Calculated properties

crystal & functional & remark & result \\
\hline
C₂H₆_ad → 2 CH₃_ad on Ru(101̄1) & rev-vdW-DF2 & this method missed its lab check; only an estimate, as no saddle converged & forward activation barrier from the adsorbed reactant 1.75 eV; E_TS relative to the gas-phase reactant 1.40 eV \\
CHNH* → HCN* + H* on Mo(111) & r2SCAN+rVV10//rev-vdW-DF2 & the same calculation in rev-vdW-DF2 missed its lab check & forward activation barrier from the adsorbed reactant 0.88 eV \\